Simulation summary

When GaRh4Mg2Ge (112) [P4/mmm] is calculated with RPBE, the adsorption energy of whole H2O in RPBE is -0.43 eV. We ran RPBE on Co4Fe3Si (114) [I4/mmm] and found that its adsorption energy of whole H2O in RPBE is -0.24 eV. We ran RPBE on the (101) surface of ZrCoGe [Pnma] and found that its adsorption energy of whole H2O in RPBE is -0.69 eV. When AuNb2Ta (001) [Cmmm] is calculated with RPBE, the adsorption energy of whole H2O in RPBE is -0.11 eV.